Calculated properties

RaCaI4 (radium calcium iodide) (P2/c, No. 13) by r2SCAN -> electronic permittivity by r2SCAN 3.58